Formula & Space group & Case & measured & Functional & Remark & Result \\
\hline
In$_3$AlP$_2$As$_2$ & Cm & (100) biaxial strain, ε = +3% & - & LDA & - & volume 26 Å³/atom \\
P & Cmce & at 1 GPa & - & PBE+D3(BJ) & - & density of states within about 0.2 eV of the Fermi level 0.076 states/eV per atom \\
HgZnSSe & P3m1 & (0001) biaxial strain, ε = -1.5% & - & PBE & - & lattice constant a 4.058 Å; lattice constant c 27.73 Å; density 6.333 g/cm³; mean distance to the nearest neighbour 2.472 Å; shortest distance from Zn to its first shell of neighbours 2.340 Å; longest distance from Zn to its first shell of neighbours 2.493 Å \\
MnMoN$_2$ & P6$_3$/mmc & - & - & r2SCAN & - & magnetic moment 0.7 μB/atom \\
Mg$_5$S$_4$Se & R3m & - & - & PBE & - & formation energy -1.4 eV/atom \\
BaSnGe$_3$O$_9$ & P$\bar{6}$c2 & pressurized to 16 GPa & - & WC & - & hole mass (harmonic mean over directions) 2.916 m_e \\
FeCr$_2$Se$_4$ & C2/m & - & - & r2SCAN & - & volume 16 Å³/atom \\
HgZnS$_2$ & P2 & [001] axis strained uniaxially by +2.4% & - & PBEsol & doubtful: the gap is so narrow that the bands may be inverted & electron effective mass 0.13 m_e \\
Mg$_2$CdZn$_5$Se$_8$ & R3m & - & - & PBE & - & calculated smallest direct gap 0.962 eV \\
YAlO$_3$ & R$\bar{3}$c & (0001) biaxial strain, ε = -0.5% & - & HSE06@PBE & - & calculated smallest direct gap 7.116 eV \\
NbC & P6$_3$/mmc & - & NbC (face-centred cubic, Fm-3m): formation enthalpy = -140.6 kJ/mol & SCAN & doubtful: it includes the strain energy of another functional's geometry & formation energy -0.5 eV/atom \\
HfZrGe$_2$O$_8$ & Pmm2 & - & - & LDA & doubtful: it includes the strain energy of another functional's geometry & formation energy -2.7 eV/atom \\
FeCo$_9$ & Amm2 & pressurized to 1.5 GPa & - & PBE & - & volume 11 Å³/atom \\
BaSr$_2$Hf$_3$O$_9$ & P$\bar{3}$m1 & - & - & PET-OMat-S (machine-learned potential) & - & volume 14 Å³/atom \\
Fe$_3$NiP$_4$ & Pm & [100] axis strained uniaxially by +3% & - & revTPSS & - & volume 11 Å³/atom \\
In$_3$AlN$_4$ & Cm & (001) biaxial strain, ε = +0.75% & - & PBEsol & - & volume 14 Å³/atom \\
Ag$_3$LiS$_2$ & Ibam & [100] axis strained uniaxially by +1.5% & - & CHGNet 0.3.0 (machine-learned potential) & doubtful: it relaxed to a cell whose proportions differ from the given one's by over 8% & energy relative to the unstrained cell 0.049 meV/atom; uniaxial stress, positive in tension 0.056 GPa \\
NdGaGe & P$\bar{6}$m2 & - & - & PBE & not the ground state & formation energy -0.7 eV/atom \\
In$_2$PAs & Cm & under biaxial strain of +1.6% in the (001) plane, other dimensions fixed & - & LDA & - & energy relative to the unstrained cell 6.238 meV/atom; mean in-plane stress, positive in tension 2.309 GPa \\
AuSbTe$_2$ & R3m & (11$\bar{2}$0) biaxial strain, ε = -1.5% & - & PBE & doubtful & energy relative to the unstrained cell 2.408 meV/atom \\
SnGe$_2$ & Pnnm & - & - & PBE & - & formation energy 0.3 eV/atom \\
ScInAlN$_3$ & P3m1 & [1$\bar{1}$00] axis strained uniaxially by -1.5% & - & LDA & - & mean transverse strain 0.371 % \\
NaNdZr2O6 & Fm-3m & - & - & WC & - & magnetic moment 0.3 μB/atom \\
GaAl$_3$N$_4$ & C2/m & - & - & GLLB-SC & - & electron effective mass 0.31 m_e \\
Pt$_3$TeS$_2$Se$_3$ & - & two-dimensional structure, in-plane ε$_{xx}$ = ε$_{yy}$ = -1% & - & GFN1-xTB (tight binding) & - & calculated band gap 1.1 eV \\
Ba$_2$TiSnO$_6$ & P4/mmm & - & - & PBE & - & calculated band gap 2.2 eV \\
W$_4$SSe$_6$Te & Cm & (100) biaxial strain, ε = -2.25% & - & rev-vdW-DF2 & - & calculated band gap 0.9 eV \\
Ge3Si & P-4m2 & - & - & PBE & without LO-TO splitting & highest zone-center phonon 385 cm-1 \\
2H-PbI$_2$ & P$\bar{3}$m1 & - & band gap = 2.4 eV & GW (G0W0@PBE) & - & calculated smallest direct gap 3.027 eV \\
Si$_3$C$_2$Ge & P3m1 & - & - & PBE & - & volume 13 Å³/atom \\
AlN & - & [0001] axis strained uniaxially by +1% & - & GLLB-SC & - & hole mass (harmonic mean over directions) 0.688 m_e \\
BiAsSeTe2 & R3m & - & - & PBE+D3(BJ) & - & volume 28 Å³/atom \\